Simulation summary

## lanthanum molybdenum oxide (La3MoO6) (space group R-3), neutral missing molybdenum atom (site 1 of 2), supercell of 40 atoms
r²SCAN results
remark: not the ground state
largest spin moment on one atom: 1.703 μB

## F6HHgLi2 (space group C2/m), (100) facet, film thickness 5.6 Å
HSE06 results
computed band gap: 0.0 eV